formula & space group & case & method & D(E) averaged from about 0.2 eV below to about 0.2 eV above E$_{F}$ [states/eV per atom] & strain energy [meV per atom] & uniaxial tensile stress (negative in compression) [GPa] \\
\hline
Cl5 O1 Rb2 W1 & I4mm, tetragonal & [001] axis strained uniaxially by +0.75% & r2SCAN+D3(BJ) & 0.420 & 0.063 & 0.136 \\